Calculated properties

According to r²SCAN+rVV10, vanadium dioxyfluoride in P2_12_12_1, #19 has a ρ of 3.59 g cm⁻³, a formation energy with respect to competing phases of 59 meV/atom and a cohesion energy of 5.49 eV per atom.

When WO2 (P21/c) is measured, the density is 10.8 g/cm³. According to r²SCAN+U, tungsten dioxide in P2_1, #4 has a ρ of 10.95 g cm⁻³.

According to r²SCAN+rVV10, Zn2NiB2F14 in P-3, #147 has a ρ of 3.73 g cm⁻³, a formation energy with respect to competing phases of 0 meV/atom and a cohesion energy of 4.34 eV per atom.

According to r²SCAN, K8HfMo6O24 in P21/c has a ρ of 3.49 g cm⁻³, a formation energy with respect to competing phases of -6 meV/atom and a cohesion energy of 5.34 eV per atom.

According to r²SCAN+rVV10, In4Tl2AuCs2 in I4/mmm, #139 has a ρ of 7.54 g cm⁻³, a formation energy with respect to competing phases of 34 meV/atom, a cohesion energy of 2.53 eV per atom and a D(EF) of 0.39 per eV per atom.

At the r²SCAN level, W2N3 in P63/mmc shows a ρ of 11.80 g cm⁻³, a cohesion energy of 6.25 eV per atom and a D(EF) of 0.371 per eV per atom.

According to r²SCAN+rVV10, Cd2TeS in R3m has a ρ of 5.39 g cm⁻³, a formation energy with respect to competing phases of 53 meV/atom and a cohesion energy of 2.64 eV per atom.

According to r²SCAN+rVV10, In4MgTe4 in C2/m, #12 has a ρ of 5.72 g cm⁻³, a formation energy with respect to competing phases of 70 meV/atom and a cohesion energy of 2.94 eV per atom.

At the r²SCAN level, HfIn2Br6 in Fm-3m, #225 shows a ρ of 5.02 g cm⁻³, a formation energy with respect to competing phases of 20 meV/atom and a cohesion energy of 3.38 eV per atom.

According to r²SCAN, NbTiS in P4/nmm, #129 has a ρ of 5.57 g cm⁻³, a formation energy with respect to competing phases of 74 meV/atom, a cohesion energy of 5.72 eV per atom and a D(EF) of 0.55 per eV per atom.

At the r²SCAN+rVV10 level, In7ZnPd6Rh2 in Fd-3m, #227 shows a ρ of 10.73 g cm⁻³, a formation energy with respect to competing phases of 22 meV/atom, a cohesion energy of 4.21 eV per atom and a D(EF) of 0.22 per eV per atom.

At the r²SCAN level, Y3Sc7O14 in Amm2 shows a ρ of 4.79 g cm⁻³, a formation energy with respect to competing phases of 37 meV/atom, a cohesion energy of 7.07 eV per atom and a D(EF) of 0.11 per eV per atom.

According to LDA, GaRu3 in Pmma, #51 has a ρ of 11.81 g cm⁻³, a formation energy with respect to competing phases of 94 meV/atom and a D(EF) of 0.78 per eV per atom.

According to r²SCAN, Al2Au3Cu in Pmc2_1, #26 has a ρ of 12.57 g cm⁻³, a formation energy with respect to competing phases of 58 meV/atom, a cohesion energy of 3.82 eV per atom and a D(EF) of 0.27 per eV per atom.

At the r²SCAN level, Mg3Er4Si2 in P2/m, #10 shows a ρ of 6.14 g cm⁻³, a formation energy with respect to competing phases of 95 meV/atom and a D(EF) of 0.52 per eV per atom.

At the r²SCAN+U level, Ta3Ni5O12 in Cc, #9 shows a ρ of 7.95 g cm⁻³ and a formation energy with respect to competing phases of 111 meV/atom.

At the r²SCAN+rVV10 level, Mo3Ta3S2 in P4mm, #99 (non-spin-polarized) shows a ρ of 11.23 g cm⁻³, a cohesion energy of 6.62 eV per atom and a D(EF) of 0.578 per eV per atom.

At the r²SCAN level, AlZn2Ag3Li2F12 in I4_1/a, #88 shows a ρ of 4.80 g cm⁻³, a formation energy with respect to competing phases of 51 meV/atom and a cohesion energy of 3.93 eV per atom.

According to r²SCAN, Ru50Re9Ca in Pm, #6 has a ρ of 13.58 g cm⁻³, a formation energy with respect to competing phases of 52 meV/atom, a cohesion energy of 6.42 eV per atom and a D(EF) of 0.76 per eV per atom.

At the r²SCAN+rVV10 level, ThLa2 in I4/mmm, #139 shows a ρ of 8.21 g cm⁻³, a formation energy with respect to competing phases of 0 meV/atom, a cohesion energy of 4.94 eV per atom and a D(EF) of 0.96 per eV per atom.

According to r²SCAN+rVV10, K2ZrP2O8 in P-3, #147 has a ρ of 2.91 g cm⁻³, a formation energy with respect to competing phases of -19 meV/atom and a cohesion energy of 5.73 eV per atom.

At the r²SCAN+rVV10 level, BiLa3O2S4 in P2_1/m, #11 shows a ρ of 5.49 g cm⁻³, a formation energy with respect to competing phases of 71 meV/atom and a cohesion energy of 5.74 eV per atom.

At the r²SCAN level, Ta2Zn2Sr4O11 in Cm, #8 shows a ρ of 6.60 g cm⁻³, a formation energy with respect to competing phases of 65 meV/atom and a cohesion energy of 5.88 eV per atom.

As measured, HfSi2 (C49, Cmcm) has a density of 8030 kg/m³, or 8.03 g/cm³. At the r²SCAN level, hafnium disilicide in P4/nmm, #129 shows a ρ of 7.82 g cm⁻³, a formation energy with respect to competing phases of 339 meV/atom, a cohesion energy of 5.47 eV per atom and a D(EF) of 0.37 per eV per atom.